compound & space group & case & theory & remark & result \\
\hline
CeNi & Cmcm & +0.5% uniaxial strain along [010] & PBEsol+SOC & - & D(E) averaged from about 0.2 eV below to about 0.2 eV above EF 2.707 states/eV per atom; mean magnitude of the group velocity on the Fermi surface 1.199 10⁵ m/s \\
tetragonal Au2 Cu1 S4 Sb1 & I4̄2m & - & r2SCAN meta-GGA & - & D(E) averaged from about 0.2 eV below to about 0.2 eV above EF 0.265 states/eV per atom \\
tetragonal S1 Sb1 Sc1 & P4/nmm & +1.5% strain applied along the [001] axis & AM05 & - & D(E) averaged from about 0.2 eV below to about 0.2 eV above EF 0.119 states/eV per atom \\
TlBi2 & P6/mmm & - & DFT-LDA & - & D(E) averaged from about 0.2 eV below to about 0.2 eV above EF 0.466 states/eV per atom; mean magnitude of the group velocity on the Fermi surface 10.91 10⁵ m/s \\
tetragonal Fe1 Mn4 Ni4 Pt1 & P4mm & ε_biax = +1.6% in the (001) plane & AM05 & - & D(E) averaged from about 0.2 eV below to about 0.2 eV above EF 0.829 states/eV per atom; spin polarisation in the vicinity of the Fermi level -13.82 %; largest single-site spin moment (m_max) 3.435 μB \\
tetragonal In1 N2 Zr1 & P4/mmm & - & HSE12 & - & D(E) averaged from about 0.2 eV below to about 0.2 eV above EF 0.202 states/eV per atom; mean magnitude of the group velocity on the Fermi surface 10.75 10⁵ m/s \\
orthorhombic Co3 Ni2 Pt1 W2 & Pmm2 & lattice fixed to that of Fe₂Co₃PtNi₂ & DFT-LDA & - & D(E) averaged from about 0.2 eV below to about 0.2 eV above EF 0.798 states/eV per atom \\
tetragonal Cd1 Ga2 Ir2 & P4/mbm & - & SCAN & - & D(E) averaged from about 0.2 eV below to about 0.2 eV above EF 0.251 states/eV per atom \\
cubic SrVO₃ & Pm3̄m & [110]–[001] shear strain: +4.5% & DFT-LDA & - & D(E) averaged from about 0.2 eV below to about 0.2 eV above EF 0.304 states/eV per atom \\
tetragonal C1 Mn2 Ru1 Zn1 & P4/mmm & - & vdW-DF-cx & not the ground state & D(E) averaged from about 0.2 eV below to about 0.2 eV above EF 0.850 states/eV per atom; spin polarisation in the vicinity of the Fermi level -31.12 %; largest single-site spin moment (m_max) 1.963 μB \\
FePt2Pd6 & C2/m & +1.5% shear strain between [001] and [010] & DFT (PBEsol) & - & D(E) averaged from about 0.2 eV below to about 0.2 eV above EF 1.096 states/eV per atom; spin polarisation in the vicinity of the Fermi level -8.17 %; largest single-site spin moment (m_max) 3.337 μB; E(ε) − E(0) 1.052 meV per atom; shear stress component 1.566 GPa \\
tetragonal Mn1 Pd4 Sc5 & P4/mmm & - & LDA (VWN) & - & D(E) averaged from about 0.2 eV below to about 0.2 eV above EF 0.912 states/eV per atom; spin polarisation in the vicinity of the Fermi level -18.78 %; largest single-site spin moment (m_max) 2.811 μB \\
orthorhombic Rh2 Ta3 V1 & Fmm2 & - & HSE06 hybrid DFT & - & D(E) averaged from about 0.2 eV below to about 0.2 eV above EF 0.530 states/eV per atom \\
hexagonal Ir1 Ni3 Si2 & P6̄m2 & - & optB88-vdW & - & D(E) averaged from about 0.2 eV below to about 0.2 eV above EF 0.554 states/eV per atom \\
tetragonal Au1 Pd1 V2 & P4/mmm & - & DFT-LDA & - & D(E) averaged from about 0.2 eV below to about 0.2 eV above EF 1.036 states/eV per atom; mean magnitude of the group velocity on the Fermi surface 3.026 10⁵ m/s; VRH shear modulus G 99.97 GPa; Young's modulus (Voigt–Reuss–Hill average) 262.2 GPa; C11 302.7 GPa; C12 228.1 GPa \\
rhombohedral Al1 Nb2 Ru4 Ti1 & R3̄m & - & DFT (PBEsol) & - & D(E) averaged from about 0.2 eV below to about 0.2 eV above EF 0.398 states/eV per atom; VRH shear modulus G 114.0 GPa; Young's modulus (Voigt–Reuss–Hill average) 296.5 GPa; C11 397.5 GPa; C12 169.2 GPa; C13 176.7 GPa \\